Crystal & Space group & System & Functional & Remark & Energy of substitution [eV] \\
\hline
cubic aluminum monophosphide & - & Se(P) center, 1 of 27 replaced & PBE+D3(BJ) & doubtful: it includes the strain energy of another functional's geometry & 0.37 \\
Hf2SnSiO8 & I-4m2 & Zr substituting for Sn, 1 in 4 & SevenNet-l3i5 (machine-learned potential) & - & -4.69 \\
fluorite-type Al2Cu & Fm-3m, #225 & Sn(Al) center, 1 of 16 replaced & SCAN & doubtful: it includes the strain energy of another functional's geometry & 0.59 \\
MgCdS2 & P3m1 & P substituting for S (next to 1 Cd and 3 Mg), 1 in 18 & PET-OMat-S (machine-learned potential) & - & 2.53 \\
Sn2CGe & P3m1, #156 & Sb(Ge) center, 1 of 9 replaced & DFT (r2SCAN) & doubtful: it includes the strain energy of another functional's geometry & 0.72 \\
Ge5HfN8 & I-4 & Al substituting for Ge (site 2 of 2), 1 in 10 & DFT-PBEsol & - & -1.38 \\
WSeTe & P-6m2, #187 & In(W) center (next to 6 Se), 1 of 8 replaced & r²SCAN+rVV10 & doubtful: it includes the strain energy of another functional's geometry & 2.98 \\
Ge3Si3N8 & P-6, #174 & O(N) center (next to 2 Ge and 1 Si), 1 of 16 replaced & DFT-PBE & doubtful: it includes the strain energy of another functional's geometry & -0.28 \\
dititanium carbide (Ti2C) & C2/m, #12 & P(C) center, 1 of 12 replaced & MACE-MPA-0 (machine-learned potential) & - & 0.62 \\
tetragonal germanium(IV) oxide & - & P(O) center, 1 of 16 replaced & PBE+D3 & doubtful: it includes the strain energy of another functional's geometry & 6.30 \\
SnGe2SeTe2 & P3m1, #156 & Cl(Se) center, 1 of 4 replaced & r²SCAN+rVV10 & doubtful: it includes the strain energy of another functional's geometry & 0.33 \\
zinc-blende gallium(III) antimonide & F-43m, #216 & In(Ga) center, 1 of 16 replaced & DFT-PBEsol & doubtful: it includes the strain energy of another functional's geometry & 0.18 \\
scandium indium aluminum nitride Sc2InAl2N5 & R3m, #160 & Zn(Al) center (site 2 of 2), 1 of 8 replaced & AM05 & doubtful: it includes the strain energy of another functional's geometry & 3.61 \\
full-Heusler Co2ZrGa & - & Pb(Ga) center, 1 of 8 replaced & DFT-PBEsol & - & 1.68 \\
yttrium hexaboride (YB6) & Pm-3m, #221 & Lu(Y) center, 1 of 8 replaced & DFT-PBEsol & - & 0.83 \\
Li11Mg intermetallic & P-6m2, #187 & Cd(Li) center (site 4 of 6), 1 of 44 replaced & DFT (r2SCAN) & doubtful: it includes the strain energy of another functional's geometry & -0.63 \\
SnPb3Te4 & R3m & Li substituting for Sn, 1 in 4 & optB88-vdW & doubtful: it includes the strain energy of another functional's geometry & -0.46 \\
alpha-Ti & P63/mmc & V substituting for Ti, 1 in 36 & DFT (r2SCAN) & - & 0.56 \\
lanthanum yttrium niobium oxide LaYNb2O8 & C2, #5 & Ti(Nb) center (site 2 of 2), 1 of 4 replaced & DFT-PBEsol & - & 1.72 \\
Sn2S3Te & P3m1 & Sb substituting for Te, 1 in 4 & AM05 & doubtful: it includes the strain energy of another functional's geometry & 0.07 \\
Sb4Se3Te3 & - & Cl(Te) center (site 3 of 3) in a sheet, 1 of 6 replaced & DFT (LDA) & - & -0.42 \\
KLaTi2O6 & P4/mmm & Ba substituting for K, 1 in 4 & DFT (LDA) & - & -1.78 \\
mercury(II) telluride (HgTe) & F-43m, #216 & Al(Hg) center, 1 of 16 replaced & DFT-PBEsol & doubtful & -0.28 \\
bismuth indium sulfide BiInS3 & - & Ge(In) center in a sheet, 1 of 7 replaced & DFT (LDA) & doubtful: it includes the strain energy of another functional's geometry & 1.26 \\
YAgGe & P31m & Si substituting for Ge (next to 3 Ag and 6 Y), 1 in 9 & DFT (r2SCAN) & doubtful: it includes the strain energy of another functional's geometry & 0.23 \\
CoCdSb2S2 & Pm, #6 & P(S) center (next to 2 Cd, 1 Co and 1 Sb), 1 of 8 replaced & DFT (LDA) & - & 0.97 \\
scandium aluminum nitride Sc3AlN4 & I4/mmm, #139 & Ti(Sc) center (site 2 of 2), 1 of 12 replaced & PET-MAD-S 1.6+D3(BJ) (machine-learned potential) & - & 0.67 \\
WGeSi & I4mm, #107 & Cu(Si) center, 1 of 9 replaced & SevenNet-0 (machine-learned potential) & - & 0.74 \\
lithium orthothioborate (Li3BS3) & Pnma, #62 & Be(B) center, 1 of 4 replaced & DFT-PBEsol & - & 0.66 \\
Zr2Sn2S3Se5 & P1, #1 & Br(Se) center (site 4 of 5), 1 of 10 replaced & DFT (LDA) & doubtful: it includes the strain energy of another functional's geometry & -0.69 \\
molybdenite (moly disulfide) & P6_3/mmc, #194 & As(S) center, +3.6% biaxial strain in the (0001) plane, 1/16 doping & PET-OMat-S+D3(BJ) (machine-learned potential) & - & 1.58 \\
Ge2Sc2Te5 & P-3m1, #164 & Sn(Sc) center, 1 of 8 replaced & DFT (LDA) & doubtful: it includes the strain energy of another functional's geometry & 2.69 \\